Computed values

Al-terminated Al3Ti(110) slab carrying adsorbed Al(CH3CH(CH3)O)I2 was studied in rev-vdW-DF2, where its shortest bond from adsorbate Al to surface Ti equals 2.70 Å, its shortest bond from adsorbate Al to surface Al equals 2.79 Å, its shortest bond from adsorbate O to surface Al equals 1.88 Å, its shortest bond from adsorbate I to surface Al equals 2.86 Å, its C-C bond length within the adsorbate equals 1.52 Å and its Al-O bond length within the adsorbate equals 1.86 Å.

Within rev-vdW-DF2, adsorbed AlH3Br on the Al-terminated γ-TiAl(110) surface (remark: a bond is so stretched that an adsorbate may be little more than its pieces; some starts fell apart, so it may be short-lived) is found to have a shortest bond from adsorbate Al to surface Ti of 2.75 Å, a shortest bond from adsorbate Al to surface Al of 2.77 Å, a shortest bond from adsorbate H to surface Ti of 1.85 Å, a shortest bond from adsorbate H to surface Al of 1.76 Å, a Al-Br bond length within the adsorbate of 2.31 Å and a Al-H bond length within the adsorbate of 1.78 Å.